Computed values

Task: estimate the r2SCAN meta-GGA result for TaCr3S8 [R-3m, rhombohedral] (parallel spin alignment).
Answer: density of states within about 0.4 eV of the Fermi energy 0.404 states/eV per atom, spin polarization P close to the Fermi level 71.63 % and largest on-site spin moment 2.587 μ_B

Q: What does MVS give for Y6NbSe12 [R-3, rhombohedral] ((0001)-plane biaxial strain: -3%)?
A: The computed band-gap energy is 0.00 eV.

Task: estimate the r2SCAN meta-GGA result for Sr3Al2O6 [I4/mmm, tetragonal] (+2.4% equibiaxial strain in (100), other strain components zero).
Answer: directionally averaged hole effective mass (harmonic mean) 1.114 m_e, strain-induced change in total energy 11.95 meV atom⁻¹ and average in-plane normal stress (+ tensile, − compressive) 6.092 GPa

Q: What does PBEsol+DMFT give for Fe3Ge [Pm-3m] (+2% biaxial strain in the (001) plane)?
A: The maximum dynamically screened moment of a d shell in the paramagnetic state is 2.005 μ_B and the maximum instantaneous local moment of a d shell is 2.429 μ_B.